With optB86b-vdW, we obtain for a neutral Mg antisite on the Ir site (Mg_Ir) (site 2 of 2) in Mg₃Ir₂ZnSi₂ [P3m1] (pure-element reservoirs, 32-atom supercell) (remark: doubtful: it includes the strain energy of another functional's geometry) a formation energy of 3.61 eV.

With HSE06, we obtain for a neutral C interstitial in Fe3Pt4PdNi4 [Pm] (24-atom cell, from the pure elements) (remark: doubtful: it includes the strain energy of another functional's geometry) a formation energy of 2.38 eV.

Calculations on a neutral Bi-on-Tl antisite (site 1 of 2) in YTl2BiS4 [P2/m] (32-atom cell, from the pure elements) with HSE06 (remark: doubtful: it includes the strain energy of another functional's geometry) yield a formation energy of 2.26 eV.

With HSE06, we obtain for a neutral Al antisite on the In site (Al_In) in InAl₂BN₄ [P4̄2m] (pure-element reservoirs, 32-atom supercell) a formation energy of -3.92 eV.

With SevenNet-l3i5 (machine-learned potential), we obtain for the neutral C interstitial (Cᵢ) in Cr₃As [Pm3̄n] (pure-element reservoirs, 32-atom supercell) a formation energy of 3.39 eV.

Calculations on a neutral W interstitial in HfWC [P31m] (27-atom cell, from the pure elements) with r²SCAN+SOC (remark: doubtful: it includes the strain energy of another functional's geometry) yield a formation energy of 7.07 eV.

With HSE06, we obtain for the neutral H interstitial (Hᵢ) in Ta₂V₂CN₃ [P3m1] (pure-element reservoirs, 32-atom supercell) (remark: doubtful: it includes the strain energy of another functional's geometry) a formation energy of -0.42 eV.

With r2SCAN, we obtain for a neutral Pd antisite on the Sn site (Pd_Sn) in Pd₈InSn₂ [Immm] (pure-element reservoirs, 33-atom supercell) a formation energy of 2.22 eV.

Calculations on a neutral vacancy on the In sublattice (V_In) (site 1 of 2) in In₂GaAl₃Sb₆ [P3m1] (pure-element reservoirs, 36-atom supercell) with PBEsol (remark: doubtful) yield a formation energy of 1.73 eV.

With optPBE-vdW, we obtain for a neutral vacancy on the Ba sublattice (V_Ba) in BaCuSn [P6₃/mmc] (pure-element reservoirs, 24-atom supercell) (remark: doubtful: it includes the strain energy of another functional's geometry) a formation energy of 3.32 eV.

Calculations on a neutral V vacancy in VSbO5 [C2/c] (28-atom cell, from the pure elements) with HSE06 (remark: doubtful: it includes the strain energy of another functional's geometry) yield a formation energy of 13.57 eV.

With HSE06, we obtain for a neutral vacancy on the Hf sublattice (v_Hf) in V₂HfTa₂C₅ [R3m] (pure-element reservoirs, 40-atom supercell) (remark: doubtful: it includes the strain energy of another functional's geometry) a formation energy of 6.14 eV.

Calculations on a neutral H interstitial in Co2NiCuAl4 [P4/mmm] (32-atom cell, from the pure elements) with N12 (remark: doubtful: it includes the strain energy of another functional's geometry) yield a formation energy of 0.78 eV.

Calculations on a neutral vacancy on the Sc sublattice (V_Sc) (20-fold site) in Sc₃Fe₇Ga₂ [C2/m] (pure-element reservoirs, 36-atom supercell) with r²SCAN+rVV10 (remark: doubtful: it includes the strain energy of another functional's geometry) yield a formation energy of 3.85 eV.

Calculations on a neutral vacancy on the Se sublattice (V_Se) (3-fold site) in Pd₅Se₈ [I4̄m2] (supercell size: 26 atoms, chemical potential limit: Pd-rich) with OFR2 (remark: doubtful: it includes the strain energy of another functional's geometry) yield a formation energy of 0.53 eV.

With PET-OMat-S (machine-learned potential), we obtain for a neutral vacancy on the W sublattice (V_W) (next to 4 Ta and 4 W) in Ta₂W₃ [R3̄m] (supercell size: 35 atoms, chemical potential limit: Ta-rich) a formation energy of 3.97 eV.

With PET-MAD-S 1.6 (machine-learned potential), we obtain for a neutral Ga-on-As antisite (site 3 of 5) in Ga7PAs5Sb [Cm] (42-atom cell, from the pure elements) a formation energy of 1.91 eV.

With HSE06, we obtain for a neutral vacancy on the W sublattice (V_W) in Mg₂CoWO₆ [R3] (pure-element reservoirs, 40-atom supercell) a formation energy of 12.32 eV.

With PET-OMat-S (machine-learned potential), we obtain for a neutral vacancy on the Mg sublattice (V_Mg) (next to 5 S and 1 Se) in Mg₄Pb₄S₇Se [C2/m] (pure-element reservoirs, 32-atom supercell) a formation energy of 3.80 eV.

With LDA, we obtain for a neutral Bi antisite on the Zr site (Bi_Zr) (4-fold site) in Zr₆SnBi₂ [P31m] (pure-element reservoirs, 27-atom supercell) (remark: doubtful: it includes the strain energy of another functional's geometry) a formation energy of 1.89 eV.

With BEEF-vdW, we obtain for a neutral Gd antisite on the Al site (Gd_Al) in GdAlO₃ [R3̄c] (pure-element reservoirs, 40-atom supercell) (remark: doubtful: it includes the strain energy of another functional's geometry) a formation energy of 3.84 eV.

Calculations on a neutral Y-on-In antisite (site 1 of 2) in KYIn2I6 [R3] (30-atom cell, from the pure elements) with HSE06 yield a formation energy of -0.05 eV.

Calculations on a neutral O interstitial in Ca6Al2O [C2/m] (36-atom cell, from the pure elements) with BEEF-vdW (remark: doubtful: it includes the strain energy of another functional's geometry) yield a formation energy of -6.43 eV.

Calculations on the neutral Li interstitial (Liᵢ) in SrCa₄S₅ [C2/m] (pure-element reservoirs, 30-atom supercell) with MACE-MPA-0 (machine-learned potential) yield a formation energy of 0.49 eV.